DFT results

rhombohedral Co9Y2La (space group R-3m, No. 166) by r²SCAN → site moments (La) -0.27 μB, site moments (Y) -0.32 μB